Na2BiSbO4 (C2)
functional: r²SCAN
remark: doubtful: it includes the strain energy of another functional's geometry
formation energy: -1.6 eV/atom

orthorhombic GeSc2SeTe3 (Imm2)
functional: SevenNet-l3i5 (machine-learned potential)
formation energy: -0.9 eV/atom

rhombohedral BiSbTe3 (R3m)
functional: PBE+rVV10L
remark: doubtful: it includes the strain energy of another functional's geometry
formation energy: -0.2 eV/atom

orthorhombic InB2AlP4 (Amm2)
functional: SCAN
remark: doubtful: it includes the strain energy of another functional's geometry
formation energy: -0.2 eV/atom

orthorhombic TiZrPbSrO6 (Pmm2)
functional: r²SCAN
formation energy: -3.1 eV/atom

orthorhombic ordered Hf0.5Ti0.5Si (Pmc2_1)
functional: PET-MAD-S 1.6 (machine-learned potential)
formation energy: -0.8 eV/atom

CuPt-ordered GaP0.5As0.5 (R3m)
functional: PBE
formation energy: -0.4 eV/atom

orthorhombic tungsten ditelluride
functional: PBE+D3(BJ)
formation energy: -0.1 eV/atom
measured: formation enthalpy = -38 kJ/mol (single crystal, 298.15 K, fluorine combustion calorimetry)

TiSnS4 (P2/m), sheet, 1 layer
functional: PBE+D3(BJ)
formation energy: -0.8 eV/atom

TiSSe (P3m1)
functional: r2SCAN+D3(BJ)
formation energy: -1.5 eV/atom

Hf2SSe2Te (Pm), sheet, 1 layer
functional: r2SCAN+D3(BJ)
formation energy: -1.4 eV/atom

orthorhombic hafnium nickel silicide (HfNiSi2) (Pmn2_1)
functional: optB88-vdW
remark: doubtful: it includes the strain energy of another functional's geometry
formation energy: -0.5 eV/atom

In2Al8P5Sb2As3 (Cm)
functional: revPBE
remark: doubtful: it includes the strain energy of another functional's geometry
formation energy: -0.4 eV/atom

HfZr2N3 (C2/m)
functional: PBEsol
formation energy: -1.9 eV/atom

hexagonal YH3O3
functional: r²SCAN
remark: doubtful: it includes the strain energy of another functional's geometry
formation energy: -2.1 eV/atom
measured: formation enthalpy = -337.6 kcal/mol (298 K)

monoclinic bismuth tantalum sulfide (BiTaS4) (Cm)
functional: r²SCAN
remark: doubtful: it includes the strain energy of another functional's geometry
formation energy: -0.6 eV/atom

monoclinic MoWS2Te2 (Cm)
functional: PBE+D3(BJ)
formation energy: -0.5 eV/atom

tetragonal intermetallic Fe2CoNi (I-4m2)
functional: MACE-MPA-0 (machine-learned potential)
formation energy: 0.0 eV/atom

rhombohedral In5N2P3 (R3m)
functional: r2SCAN+D3(BJ)
remark: doubtful: it includes the strain energy of another functional's geometry
formation energy: -0.1 eV/atom

SnSi3O8 (Pmmm)
functional: MACE-MPA-0 (machine-learned potential)
formation energy: -2.4 eV/atom

orthorhombic ordered In0.8Ga0.2Sb (Imm2)
functional: PBEsol+D3(BJ)
formation energy: 0.0 eV/atom

orthorhombic titanium tantalum silicide (TiTa2Si6) (C222)
functional: PET-OMAD-S (machine-learned potential)
formation energy: -0.6 eV/atom

orthorhombic intermetallic Fe3Co (Cmmm)
functional: PET-OMat-S (machine-learned potential)
formation energy: 0.0 eV/atom

orthorhombic ZnCd3Te2Se2 (Cmm2)
functional: PBEsol
formation energy: -0.4 eV/atom

EuLu3Hg2Cd2 (P-4m2)
functional: PBE
formation energy: -0.4 eV/atom

PtS (P42/mmc)
functional: RPBE
remark: doubtful: it includes the strain energy of another functional's geometry
formation energy: -0.4 eV/atom
measured: formation enthalpy = -81.6 kJ/mol (cooperite)

rhombohedral lanthanum hafnium zirconium oxide (La4Hf3ZrO14) (R-3m)
functional: r²SCAN
formation energy: -3.8 eV/atom

trigonal cadmium copper sulfide (CdCuS2) (P3m1)
functional: PBEsol
formation energy: -0.3 eV/atom

monoclinic Pd3Sb2Se2 (C2/m)
functional: PW91
remark: doubtful: it includes the strain energy of another functional's geometry
formation energy: -0.3 eV/atom

monoclinic NbBiCs4Br9Cl3 (Cm)
functional: PBE
formation energy: -1.5 eV/atom

cesium silver antimony chloride double perovskite
functional: PBEsol+D3
formation energy: -1.7 eV/atom

HfSnS3O (Cm)
functional: PBE
formation energy: -1.2 eV/atom